Computed values

| compound | space group | system | theory | remark | result |
|---|---|---|---|---|---|
| Ba₂ZnAl₇ | No. 115 | Sr(Ba), 1/8 substitution | SCAN+rVV10 | - | DOS within ~0.4 eV of E_F 0.283 states/eV per atom |
| HgRhF₆ | No. 148 | - | DFT (r2SCAN) | doubtful | calculated largest E_g near the Fermi energy 1.454 eV; calculated energy of the lowest unoccupied state relative to the highest occupied state 0.269 eV |
| NbPd12Sn3 | P4/mmm | - | r2SCAN+SOC | - | DOS within ~0.4 eV of E_F 0.352 states/eV per atom |
| CoGa₅ | No. 140 | Cd(Ga) (2-fold site), 1/20 substitution | hybrid DFT (HSE06) | - | DOS within ~0.4 eV of E_F 0.327 states/eV per atom |
| YZr₅Zn₆(001) surface | No. 71 | 21.2 Å thick | r2SCAN+SOC | - | calculated electronic band gap 0.0 eV |
| NiGaSn | No. 216 | neutral V(Ni), 24-atom cell, chemical potentials of the pure elements | DFT (r2SCAN) | - | ΔE_f 1.1 eV |
| TiV₅(100) surface | No. 65 | 10.8 Å thick | HSE03 | doubtful: it includes the strain energy of another functional's geometry | surface formation energy 2.5 J/m^2 |
| Lu2ZrTiO7 | Imma | - | MACE-MPA-0 (machine-learned potential) | - | Hill shear modulus 93.66 GPa; Young's modulus E in the Hill approximation 239.5 GPa; highest Γ-point phonon frequency of the simulation cell 807.9 cm^-1; Hill-averaged Poisson ratio 0.279; isotropic aggregate V_P 6.425 km/s; S-wave velocity of the polycrystalline material 3.559 km/s |
| ordered W₀.₅Mo₀.₅S₀.₅Se₁.₅ | No. 11 | - | r2SCAN+D3(BJ) | - | formation energy per atom -0.8 eV/atom |
| ordered Cd₀.₇₅Hg₀.₂₅Se₀.₅Te₀.₅ | No. 8 | Sb(Te) (next to 2 Cd and 2 Hg), 1/8 substitution | DFT (PBEsol) | - | ΔE_sub 1.2 eV |
| Ga₂Al₄N₃P₃ | No. 8 | neutral V(Ga) (3-fold site), 24 atoms per supercell | hybrid DFT (HSE06) | doubtful | calculated largest E_g near the Fermi energy 0.873 eV; M_tot per cell 1 Bohr magnetons |
| D019 WCo₃ | - | Zn(W), Zn doping level: 16.7% | PBEsol+DMFT | - | largest persistent d-electron local moment in the paramagnet 0.263 Bohr magnetons; largest instantaneous d-electron local moment 1.459 Bohr magnetons |
| YCu₂O₄ | No. 88 | Zr(Y), 1/4 substitution | DFT (r2SCAN) | - | DOS within ~0.4 eV of E_F 0.202 states/eV per atom; degree of spin polarisation around E_F 85.92 %; M_tot per cell 5 Bohr magnetons; maximum site-projected spin moment 0.526 Bohr magnetons |
| YNb₂Ru₃(110) surface | No. 123 | 8.9 Å thick | DFT (r2SCAN) | - | work function Φ 4.0 eV |
| SrMgH₄ | No. 36 | La(Sr), 1/8 substitution | vdW-DF-cx | doubtful: it includes the strain energy of another functional's geometry | ΔE_sub 0.7 eV |
| Ti₂NiAl(100) surface | No. 139 | 8.2 Å thick | PET-OMat-S (machine-learned potential) | - | surface formation energy 1.7 J/m^2 |